1. CaTa2O4 in Pbcm, (001) surface: r2SCAN surface energy 1.2 J/m²
2. chalcopyrite CuInS2 in I-42d: r2SCAN+rVV10 bulk modulus 77 GPa; vs experiment: bulk modulus = 71.1 GPa (chalcopyrite)
3. Zn5Ni24CrO30 in #12: r2SCAN+U magnetic moment 0.1 μB per atom
4. ScTi3Ni12 in #187: r2SCAN shear modulus 92 GPa, Young's modulus 239 GPa